Computed values

transformation of H₂O₂ plus Si(SiH₃)₃(OSiH₃) into H₂O plus Si(SiH₃)₂(OSiH₃)₂ under aqueous conditions, 1 M undissociated species in pure water, implicit solvent only by DLPNO-CCSD(T)/CBS//B3LYP-D4 plus ωB97M-V/SMD solvation (remark: checked against only a few measurements) => free-energy change ΔG from reactants to products at 25 °C -525.7 kJ mol⁻¹
a-Si₃N₄ with 4.3 NH₂/nm² and 4.3 NH/nm², reaction N-H* + MoCl5 → N-MoCl4* + HCl at a full inhibitor layer of benzoic acid (bound by PhCOOH + NH2* → C7H5O2* + NH3; 4.3 per nm²), less one molecule per cell,, surface cell area 1.16 nm², p = 10 Pa by transition-state theory on rev-vdW-DF2//r2SCAN+rVV10 (remark: not checked against measurements; its edge-sharing tetrahedra may be unusually reactive; one patch of a glass that a learned potential made; the slab has a lower form; with estimated vibrations) => common logarithm of the net per-site reaction rate in s⁻¹ at 250 °C, competition from other reactions ignored -16.8, common logarithm of the net per-site reaction rate in s⁻¹ at 400 °C, competition from other reactions ignored -13.5, common logarithm of the net per-site reaction rate in s⁻¹ at 550 °C, competition from other reactions ignored -11.4
Langmuir–Hinshelwood step SiCl* + H* → HCl* + Si* on Si-terminated NbSi₂(10-12) by rev-vdW-DF2 (remark: this method missed its lab check) => transition-state energy relative to the separately adsorbed reactants 1.86 eV
detachment of trimethylenemethane from Ru(tmm)(CO)₃ to form Ru(CO)₃ on Ru(0001) (reactant and both products adsorbed), tmm: trimethylenemethane by r2SCAN+rVV10//rev-vdW-DF2 (remark: the same calculation in rev-vdW-DF2 missed its lab check; DFT didn't follow the whole path) => forward barrier E_a,fwd, referenced to the adsorbed reactant 0.39 eV, transition-state level on the energy profile, with the gas-phase reactant as zero -3.60 eV
interstitial H2O (molecular or as 2 OH) in a-In-Ga-Zn-O with In:Ga:Zn = 5:1:6, charge 0, as two hydroxyls, with O bonded to Zn at 2.01 Å, Zn at 2.18 Å, In at 2.21 Å, and O bonded to Ga at 2.04 Å, In at 2.35 Å, Zn at 2.38 Å by r2SCAN (remark: a learned potential made the glass) => harmonic wavenumber of the highest localised defect vibration (host immobilised) 3683 1/cm, average net Bader charge on that O -1.27 e
gaseous MoO2Cl, name: chlorodioxomolybdenum by binary-encounter-Bethe (BEB) theory on Hartree-Fock orbitals with an ωB97M-V threshold (remark: not checked against measurements; Hartree-Fock's electronic state may differ from DFT's) => total electron ionization cross section at 70 eV 8.97 Å², total electron ionization cross section at 100 eV 9.06 Å², total electron ionization cross section at 200 eV 7.61 Å², total electron ionization cross section at 500 eV 4.68 Å², total electron ionization cross section at 1000 eV 2.89 Å²
LaMg2Pd in Cmcm, r2SCAN structure, axes a < c < b by r2SCAN + spin-orbit coupling + Boltzmann transport with a constant relaxation time (remark: the same calculation in r2SCAN missed its lab check on Hall coefficients for a constant mean free path; the mean Hall coefficient's sign depends on the scattering that is assumed; so anisotropic that a polycrystal's value can lie far from the mean) => ordinary R_H at 295 K (H ∥ a, low-field limit, negative if electron-like) 2.01 ×10⁻¹⁰ m³/C, low-field ordinary Hall constant at 295 K for a field applied along the b direction (positive if hole-like) -5.83 ×10⁻¹⁰ m³/C, low-field ordinary Hall coefficient R_H at 295 K for B ∥ c -9.28 ×10⁻¹⁰ m³/C, orientationally averaged weak-field ordinary Hall coefficient at 295 K -4.37 ×10⁻¹⁰ m³/C
gaseous NiFCl⁻, doublet, anion of: chlorofluoronickel by ωB97X-D3(BJ) => Hirshfeld charge on Ni -0.09 e, Hirshfeld charge on F -0.45 e, Hirshfeld charge on Cl -0.46 e, Hirshfeld spin population on the Ni atom 0.94, Hirshfeld spin population on the F atom 0.03, Hirshfeld spin population on the Cl atom 0.03
F-containing a-HfO₂ with 0.8 HF/nm² adsorbed (rearranged structure), reaction HF(g) → HF(surface, split or whole), 1.20 nm² supercell by r2SCAN+rVV10 (remark: not checked against measurements; one patch of a glass that a learned potential made) => integral reaction energy at this coverage, averaged from zero coverage -1.43 eV
4H-SiC, (Oᵢ–Cᵢ) defect complex, 4H, q = 0, C site (4 × Si at 1.88–1.90 Å) by r2SCAN (remark: such values missed their lab check) => initial-state ΔBE(C 1s) vs. defect-free crystal (single atom at r = 1.0 Å from defect center) 1.78 eV, initial-state ΔBE(C 1s) vs. defect-free crystal (single atom at r = 1.1 Å from defect center) -0.33 eV, initial-state C 1s core-level binding-energy shift relative to the perfect crystal (single atom 2.6 Å from the defect center, lower value of the 2 inequivalent sites at that distance) -0.23 eV, initial-state chemical shift of the carbon 1s binding energy, referenced to the perfect lattice, for the atom with the higher value of 2 distinct kinds lying 2.6 Å from the centre of the defect -0.16 eV, initial-state ΔBE(C 1s) vs. defect-free crystal (single atom at r = 2.7 Å from defect center) 0.17 eV, initial-state ΔBE(C 1s) vs. defect-free crystal (single atom at r = 3.2 Å from defect center) -0.43 eV
amorphous oxide with a metal composition of In:Ga:Zn = 2:1:1, O atom (neighbours Ga at 1.84 Å (which has 4 O), In at 2.10 Å (5 O), In at 2.17 Å (5 O)), quenched structure 1, no defects, broadening of 1 eV, energy axis shifted so the ZnO peak matches experiment by r2SCAN with half a core hole (remark: not checked against measurements; a learned potential made the glass) => σ_peak (O K-edge absorption, 1st of 2 peaks) 1.13 Mb, cross section at the 2nd of 2 maxima in the O K-edge NEXAFS 0.88 Mb
α-cristobalite SiO₂(101) slab bearing 4.9 single silanols (≡Si-OH) per square nanometer of surface, band of the skeletal bend at Si bonded to C and three O (mixed with the skeletal bend at C bonded to two C and Si; skeletal bend at CH bonded to two C; one mode per cell) at the reacting site after the step O-H* + SiPh(OMe)3 → O-SiPh(OMe)2* + MeOH, 1.6 nm² surface cell by PBEsol (remark: such values missed their lab check in r2SCAN+rVV10; the product may have lower forms) => harmonic vibrational frequency 476 1/cm